{"compound": "isolated Be⁰–Si⁰ atom pair", "system": "lowest state found, head-on (180° c.m. scattering), c.m. energies", "method": "scalar-relativistic Hartree-Fock", "remark": "not checked against measurements", "distance of closest approach (at 1 eV) [Å]": 1.664, "distance of closest approach (at 3 eV) [Å]": 1.521, "distance of closest approach (at 10 eV) [Å]": 1.257, "distance of closest approach (at 30 eV) [Å]": 0.930, "distance of closest approach (at 100 eV) [Å]": 0.626, "distance of closest approach (at 300 eV) [Å]": 0.4248}
{"compound": "isolated Rb⁰–Xe⁰ atom pair", "system": "lowest state found, head-on (180° c.m. scattering), c.m. energies", "method": "scalar-relativistic r²SCAN", "remark": "not checked against measurements", "distance of closest approach (at 1000 eV) [Å]": 0.701, "distance of closest approach (at 3000 eV) [Å]": 0.492}
{"compound": "isolated Ti⁰–Rh⁰ atom pair", "system": "lowest state found, head-on (180° c.m. scattering), c.m. energies", "method": "scalar-relativistic ωB97M-V", "remark": "not checked against measurements", "distance of closest approach (at 1000 eV) [Å]": 0.591, "distance of closest approach (at 3000 eV) [Å]": 0.407}
{"compound": "isolated Tc⁰–Ta⁰ atom pair", "system": "lowest state found, head-on (180° c.m. scattering), c.m. energies", "method": "scalar-relativistic CCSD(T)", "remark": "not checked against measurements; lacks spin-orbit coupling, which matters here", "distance of closest approach (at 1 eV) [Å]": 1.613}
{"compound": "an isolated pair of neutral B and Zr atoms", "system": "lowest electronic state found, head-on collision, by centre-of-mass energy", "method": "scalar-relativistic LDA", "remark": "not checked against measurements", "distance of closest approach (at 1000 eV) [Å]": 0.3752, "distance of closest approach (at 3000 eV) [Å]": 0.230}
{"compound": "isolated N⁰–Cr⁰ atom pair", "system": "lowest state found, head-on (180° c.m. scattering), c.m. energies", "method": "scalar-relativistic Hartree-Fock", "remark": "not checked against measurements", "distance of closest approach (at 3000 eV) [Å]": 0.2168}
{"compound": "isolated Cl⁰–Y⁰ atom pair", "system": "lowest state found, head-on (180° c.m. scattering), c.m. energies", "method": "scalar-relativistic ωB97M-V", "remark": "not checked against measurements", "distance of closest approach (at 1000 eV) [Å]": 0.538, "distance of closest approach (at 3000 eV) [Å]": 0.3655}
{"compound": "isolated He⁰–Ir⁰ atom pair", "system": "lowest state found, head-on (180° c.m. scattering), c.m. energies", "method": "scalar-relativistic r²SCAN", "remark": "not checked against measurements; lacks spin-orbit coupling, which matters here", "distance of closest approach (at 1 eV) [Å]": 1.636, "distance of closest approach (at 3 eV) [Å]": 1.310, "distance of closest approach (at 10 eV) [Å]": 1.089, "distance of closest approach (at 30 eV) [Å]": 0.887, "distance of closest approach (at 100 eV) [Å]": 0.661}
{"compound": "an isolated pair of neutral F and Tl atoms", "system": "lowest electronic state found, head-on collision, by centre-of-mass energy", "method": "scalar-relativistic CCSD(T)", "remark": "not checked against measurements", "distance of closest approach (at 300 eV) [Å]": 0.740, "distance of closest approach (at 1000 eV) [Å]": 0.521, "distance of closest approach (at 3000 eV) [Å]": 0.3528}
{"compound": "isolated Ag⁰–Os⁰ atom pair", "system": "lowest state found, head-on (180° c.m. scattering), c.m. energies", "method": "scalar-relativistic Hartree-Fock", "remark": "not checked against measurements; lacks spin-orbit coupling, which matters here", "distance of closest approach (at 1 eV) [Å]": 2.304, "distance of closest approach (at 3 eV) [Å]": 2.085, "distance of closest approach (at 10 eV) [Å]": 1.794, "distance of closest approach (at 30 eV) [Å]": 1.516, "distance of closest approach (at 100 eV) [Å]": 1.215}
{"compound": "isolated C⁰–S⁰ atom pair", "system": "lowest state found, head-on (180° c.m. scattering), c.m. energies", "method": "scalar-relativistic MP2", "remark": "not checked against measurements", "distance of closest approach (at 1000 eV) [Å]": 0.3022}
{"compound": "isolated Rb⁰–Tc⁰ atom pair", "system": "lowest state found, head-on (180° c.m. scattering), c.m. energies", "method": "scalar-relativistic ωB97M-V", "remark": "not checked against measurements", "distance of closest approach (at 1 eV) [Å]": 2.236, "distance of closest approach (at 3 eV) [Å]": 1.949, "distance of closest approach (at 10 eV) [Å]": 1.687, "distance of closest approach (at 30 eV) [Å]": 1.438, "distance of closest approach (at 100 eV) [Å]": 1.151, "distance of closest approach (at 300 eV) [Å]": 0.906}